We ran transition-state theory on rev-vdW-DF2//r2SCAN+rVV10 on the reaction Ru(EtCp)2 → C14H17Ru* + H* (by C-H scission; Ru(EtCp)2 = bis(ethylcyclopentadienyl)ruthenium) at a full inhibitor layer of pinacolborane (bound by HBpin → BC6H12O2* + ½ H2; 2.5 per nm²), less one molecule per cell, on bare (0001) face of ruthenium (1.57 nm² supercell, gas pressure 10 Pa) (remark: not checked against measurements; a spectator ligand has slipped on or left its metal; an unconfirmed saddle; with estimated vibrations) and found that its lg(k$_{rev}$/s⁻¹), T = 250 °C is 7.7.

We ran transition-state theory on r2SCAN+rVV10 on the reaction [CHO2]* + Mo(CO)6 → [CHO2]Mo(CO)5* + CO at a full inhibitor layer of HCOOH (bound by HCOOH → CHO2* + ½ H2; 5.6 per nm²), less one molecule per cell, on bare TiN(100) (1.78 nm² cell, gas at 10 Pa) (remark: not checked against measurements; from a constrained structure, not a true saddle; with estimated vibrations) and found that its lg(k$_{rev}$/s⁻¹), T = 250 °C is 8.4 and its base-10 logarithm of the reactive sticking coefficient, 250 °C is -12.6.

When the reaction O-H* + MoF6 → O-MoF5* + HF (with that O pulled off the surface) on hydroxylated monoclinic HfO2(-111), with 2.3 terminal OH and 2.3 bridging OH per nm² (1.31 nm² cell, gas at 10 Pa) is calculated with transition-state theory on r2SCAN+rVV10 (remark: this method missed its lab check on sticking probabilities; a lower path may exist; with estimated vibrations), the lg(k$_{rev}$/s⁻¹), T = 250 °C is 9.9 and the base-10 logarithm of the reactive sticking coefficient, 250 °C is 0.0.

When the reaction Ru(EtCp)2 → C14H17Ru* + H* (by C-H scission; Ru(EtCp)2 = bis(ethylcyclopentadienyl)ruthenium) at a full inhibitor layer of (dimethylamino)trimethylsilane (bound by SiMe3(NMe2) → SiC5H14N* + ½ H2; 2.0 per nm²) on bare (100) face of copper (1.01 nm² supercell, gas pressure 10 Pa) is calculated with transition-state theory on optB88-vdW//r2SCAN+rVV10 (remark: not checked against measurements; with estimated vibrations), the lg(k$_{rev}$/s⁻¹), T = 250 °C is 8.7 and the base-10 logarithm of the reactive sticking coefficient, 250 °C is -15.9.

When the reaction C7H15F3NSi* → CH2* + C6H13F3NSi* at a full inhibitor layer of (dimethylamino)dimethyl(3,3,3-trifluoropropyl)silane (bound by SiMe2(C2H4CF3)(NMe2) → SiC7H15NF3* + ½ H2; 2.0 per nm²) on bare (110) face of molybdenum (1.54 nm² surface unit cell) is calculated with transition-state theory on optB88-vdW//r2SCAN+rVV10 (remark: r2SCAN+rVV10 missed its lab check on layers' densities and losses; the products may lie far above their lowest places; the reference surface relaxed to a lower form; with estimated vibrations), the lg(k$_{rev}$/s⁻¹), T = 250 °C is 8.0.

We ran transition-state theory on optB88-vdW//r2SCAN+rVV10 on the reaction RuO4 → RuO3* + O* on (110)-oriented W with a (2×1) superstructure of O in threefold hollows (one O per two surface W atoms) (1.13 nm² supercell, gas pressure 10 Pa) (remark: r2SCAN+rVV10 missed its lab check on sticking probabilities; a higher saddle may lie on the way; a lower path may exist; other bonds change too) and found that its lg(k$_{rev}$/s⁻¹), T = 250 °C is 10.9.